DFT results

Within DFT (r2SCAN), the neutral tin self-interstitial (Sn_i) in rhombohedral Ge1 S1 Se1 Sn1 [R3m, no. 160] (28-atom supercell) is found to have a largest shift of a host atom of 1.433 Å.